Computed values

We ran r²SCAN with HSE06 band edges on La incorporated on the Sr sublattice in Sr<sub>2</sub>ZrO<sub>4</sub> [No. 55] (remark: further charges may be stable) and found that its donor level (1+/0) above E<sub>v</sub> is 4.60 eV and its donor level (1+/0) below E<sub>c</sub> is 0.51 eV. We ran r²SCAN+rVV10 on the (20-1) surface of Sc<sub>5</sub>SiTe<sub>5</sub> [No. 12] (Sc<sub>3</sub>SiTe<sub>2</sub>-terminated, with Sc beneath) and found that its work function Φ is 3.88 eV.